Calculated properties

With DFT (r2SCAN), we obtain for an O atom (bonded to 2 Ga and 1 Zn; 3.70 Å from the defect) at an O vacancy holding one H (charge +1; as H on metal; the missing O was bonded to 3 In; nearest metals In at 1.9 Å, In at 2.1 Å, In at 2.1 Å, Zn at 3.2 Å and Zn at 3.4 Å) in a-InGaZnO4 (low density, 4.75 g/cc) (remark: not checked against measurements; a learned potential made the glass; without the cell's charged background, about 0.2 eV higher per unit of positive charge; with the core hole its sign may differ) an initial-state contribution to the O 1s binding energy shift from the average over O atoms in the defect-free film of -0.10 eV and an initial-state contribution to the O 1s binding energy shift, referenced to the same atom with no defect present of 0.01 eV. With r²SCAN+rVV10, we obtain for H2O adsorbed on a full inhibitor layer of bis(dimethylamino)dimethylsilane (bound by SiMe2(NMe2)2 + H* → SiC4H12N* + C2H7N; 3.1 per nm²) on amorphous Ta2O5 surface with an OH density of 4.7 nm⁻² (1.27 nm² surface unit cell) (remark: this method missed its lab check on layers' densities and losses; one patch of a glass that a learned potential made; the slab has a lower form) a molecular adsorption energy (negative if bound) of -0.76 eV. With ωB97X-D3(BJ), we obtain for gaseous SiCl2I2 (name: dichlorodiiodosilane) a Hirshfeld charge on Si of 0.24 e, a per-atom Cl Hirshfeld charge of -0.09 e and a per-atom I Hirshfeld charge of -0.03 e. With r²SCAN+rVV10, we obtain for the band of the scissor of SiH2 bonded to Cl and Si (one mode per cell) at the reacting site after the step SiH3Cl(g) → SiH2Cl* + H* (at the two atoms of one dimer (bare Si and bare Si)) on clean Si(001)-(2×1) surface (2.4 nm² supercell) (remark: not checked against measurements; this method's intensities are noisy on Si and Ge, and weak ones by twofold or more; the product may have lower forms) an IR intensity per cell with the field normal to the surface of 26 km/mol. Calculations on the reaction O-H* + SiMe3(NMe2) → O-SiMe3* + HNMe2 (SiMe3(NMe2) = (dimethylamino)trimethylsilane) on α-cristobalite SiO2(101) with 4.9 single silanols per nm² (1.63 nm² cell) with HSE06-D3(BJ)//r²SCAN+rVV10 (remark: not checked against measurements) yield a ΔEr for forming the adsorbed products from the non-interacting reactants of -1.27 eV, an overall energy change of reaction from isolated reactants to isolated products of -1.00 eV and a product desorption energy of 0.28 eV. With CCSD(T)//ωB97X-D3(BJ), we obtain for gaseous InH3(C2H4) (name: (ethylene)trihydridoindium) (remark: not checked against measurements) an IE_v of 10.03 eV, an adiabatic ionization energy (rearranged cation) of 7.60 eV, an adiabatic electron affinity (AEA) of 0.45 eV and a vertical detachment energy of the anion of 1.63 eV. Calculations on the reaction Co(iPr-amd)2* → Co(CH3CH(CH3)NC(CH3)NC(CH3)CH3)(iPr-amd)* + H* on Co/Si-terminated CoSi(100) (iPr-amd: N,N'-diisopropylacetamidinate) with RPBE//rev-vdW-DF2 (remark: may be bound too weakly, as this method favours another spin) yield a transition-state energy relative to the gas-phase reactant of 0.58 eV. With r²SCAN+rVV10, we obtain for monoclinic (P21/c) Hf0.25Zr0.75O2 with Sc on 6.25% of the cation sites and compensating vacancies on 1.56% of the O sites (stress-free, one quasi-random Zr23Hf7Sc2O63 cell) a monoclinic β angle of 99.2 deg and a crystal volume per cation-sublattice site of 34.82 Å3. With DFT (r2SCAN), we obtain for an O atom (bonded to 1 Ga and 2 Zn; 3.75 Å from the defect) at interstitial H (charge +1; as a hydroxyl; nearest metals Ga at 2.4 Å, Zn at 2.5 Å, Zn at 2.6 Å, Ga at 2.8 Å and Zn at 3.1 Å) in amorphous gallium zinc oxide with an atomic Ga:Zn ratio of 1:2 (remark: not checked against measurements; a learned potential made the glass; without the cell's charged background, about 0.2 eV higher per unit of positive charge; with the core hole its sign may differ) an initial-state contribution to the O 1s binding energy shift from the average over O atoms in the defect-free film of -0.19 eV and an initial-state contribution to the O 1s binding energy shift, referenced to the same atom with no defect present of 0.25 eV. Calculations on the initial uptake of tetrakis(tert-butoxo)hafnium after the inhibitor (dimethylamino)trimethylsilane (100 Pa; a layer with a one-molecule gap in each cell wherever it stays) on clean Ru(0001) surface versus an a-HfO2 surface with 6.7 OH groups per nm² (precursor pressure of 10 Pa) with transition-state theory on r²SCAN+rVV10 (no better than guessing on published processes) (remark: this method missed its lab check on sticking probabilities; first steps on ideal surfaces, not a film's selectivity; one patch of a glass that a learned potential made; this approach missed its lab check on selectivity; uptake on HfO2 is rough; uptake on Ru(0001) may be too high) yield a lg of the substrate-to-substrate uptake rate ratio, Ru(0001) divided by HfO2, T = 150 °C of 13.9 and a lg of the substrate-to-substrate uptake rate ratio, Ru(0001) divided by HfO2, T = 250 °C of 11.7. With DFT (r2SCAN), we obtain for an O atom (neighbours Zn at 1.87 Å (which has 4 O), Zn at 1.93 Å (4 O), Zn at 1.97 Å (4 O); 3.6 Å from the defect) at interstitial H (charge 0; as H on metal; nearest metals Zn at 1.7 Å, Zn at 1.7 Å, Ga at 2.9 Å, Zn at 3.0 Å and Zn at 3.1 Å) in amorphous Ga-Zn oxide (Ga:Zn = 1:5) (remark: a learned potential made the glass; the structure isn't a minimum in HSE06; this form is never the stable one in HSE06) a one-third of the trace of the ¹⁷O hyperfine tensor of -14.9 MHz, a principal ¹⁷O HFCC (smallest in magnitude) of -0.3 MHz, a ¹⁷O hyperfine tensor eigenvalue of second-largest magnitude of -0.5 MHz and a largest-magnitude ¹⁷O A-tensor principal component of -43.9 MHz. Calculations on the gas-phase reaction MoCl5(NH2) → MoCl5 + NH2 with a collision-limit estimate on CCSD(T)//PBE0-D3(BJ) (remark: not checked against measurements) yield a log10 of an upper bound on the high-pressure rate constant in s⁻¹ at 200 °C of 1.2, a log10 of an upper bound on the high-pressure rate constant in s⁻¹ at 300 °C of 4.1 and a log10 of an upper bound on the high-pressure rate constant in s⁻¹ at 400 °C of 6.2. With hybrid DFT (HSE06), we obtain for the F interstitial in bixbyite indium oxide (lowest formation energy configuration for each q) (remark: the supercell may bias an open shell's anisotropy; not checked against measurements) a lowest (most negative or least positive) strain derivative of the formation energy among defect orientations, (001) biaxial tension, q = 0 of -119 meV/%, an upper bound over defect orientations of the formation energy change per unit tensile biaxial strain in the (001) plane, defect charge 0 of -61 meV/%, a dE_f/dε for uniaxial stress ∥ [110] (ε > 0 in tension, q = 0, min. over orientations) of -77 meV/% and a strain sensitivity of the defect formation energy under [110] uniaxial tensile stress, signed maximum over orientations (q = 0) of -1 meV/%. With PBE0-D3(BJ)//ωB97X-D3(BJ), we obtain for the gas-phase dissociation SH(NMe2) → S(NMe2) + H (remark: not checked against measurements) a bond strength (BDE, 0 K) of 2.78 eV. With r²SCAN-D4//ωB97X-D3(BJ), we obtain for the loss of F⁻ from HfHF2 on gas-phase electron attachment to leave neutral HfHF (remark: not checked against measurements) a 0 K thermochemical limit for the reaction of 3.89 eV. With PBE0-D3(BJ), we obtain for the gas-phase reaction Si(vinyl)Cl3 → SiCl3 + vinyl a r(Si-C), leaving ligand, reactant geometry of 1.835 Å, a summed Wiberg-Mayer bond order to the departing ligand of 0.86, a relaxed force constant of the dissociating bond of 323 N/m, a Bader charge of the leaving ligand in the reactant of -0.66 e and an unrelaxed electronic dissociation energy of 434 kJ/mol.